1. GaIn3P3Sb (Cm): MS-B86bl formation energy -0.12 eV/atom